DFT results

Calculations on Y2ZnS4 (space group Fd-3m) with HSE06 yield a computed band gap of 1.6 eV.